First-principles data

Crystal & Symmetry & Theory & v$_t$ (polycrystal) [km s⁻¹] & Θ$_D$ (elastic) [K] \\
\hline
CdHg$_3$Se$_2$STe & Cm, monoclinic & PBEsol & 1.368 & 149.3 \\
Na$_2$YScTe$_4$ & P2/m, monoclinic & PBEsol+D3(BJ)-ATM & 2.141 & 233.5 \\
TaZr3Ga2 & Fmm2 & PBEsol & 2.947 & 367.0 \\
MgV$_2$S$_5$O & Cm, monoclinic & PBEsol & 1.944 & 243.7 \\
BaCaGe$_4$S$_{10}$ & P1, triclinic & PBEsol & 2.305 & 272.6 \\
Hf$_4$Ir$_4$BiSb$_3$ & P$\bar{4}$3m, cubic & MACE-MPA-0 (machine-learned potential) & 2.359 & 282.7 \\
Ga7AlAs7P & R3m & PBEsol & 2.968 & 348.0 \\
Ti$_3$Pt$_3$SnSi$_2$ & Imm2, orthorhombic & PBEsol & 2.708 & 347.5 \\